DFT results

GGA-PBEsol run on InN2Sc (P-3m1, trigonal), P-3m1 atomic arrangement with 25% mixed pairs finished: energy relative to the P-3m1 order with 50% unlike pairs = -9.718 meV/atom
PET-OMat-S (machine-learned potential) run on Cu2InSn (P-3m1, trigonal), P-3m1 atomic arrangement with 75% mixed pairs finished: energy relative to the P-3m1 order with 50% unlike pairs = -4.285 meV/atom